Calculated properties

O_i point defect near the interface of a-HfO₂ on a-InGa₃Zn₂O₈, 0.1 Å into amorphous HfO₂ from interface 2, bonded to 1 Hf + 2 O at charge +2 and to 2 Hf + 1 In at charge -2 by HSE06 (remark: one site in one model; a metastable level; this method missed its lab check; includes rebonding) => unrelaxed trap level (-1 → 0, initial-state geometry) above the valence band top of amorphous InGa₃Zn₂O₈ 0.09 eV, lattice relaxation energy following the vertical -1 → 0 transition 2.18 eV, configuration coordinate displacement ΔQ for the 0/-1 transition 4.7 amu^½ Å